DFT (LDA) run on ordered Zr0.5Ti0.5Ge0.5Si1.5 in C2, ε_[001] = +3.6%, uniaxial finished: density of states within about 0.2 eV of the Fermi level = 0.364 states/eV per atom, energy relative to the unstrained cell = 17.13 meV/atom, uniaxial stress, positive in tension = 9.768 GPa
r2SCAN+rVV10 run on Al2MoTi3 in P-3m1, +1.5% uniaxial deformation along [0001], cell otherwise fixed (remark: doubtful: the average over energy may be far from the value at the Fermi level itself, and can even change the other way) finished: density of states within about 0.2 eV of the Fermi level = 0.411 states/eV per atom
r2SCAN+SOC run on AlErSi2 in P-3m1 finished: density of states within about 0.2 eV of the Fermi level = 0.970 states/eV per atom, largest spin moment on one atom = 2.702 μB, largest orbital moment on one atom, in size = 0.956 μB
revTPSS run on Mg3NbAu4 in P4/mmm finished: density of states within about 0.2 eV of the Fermi level = 0.416 states/eV per atom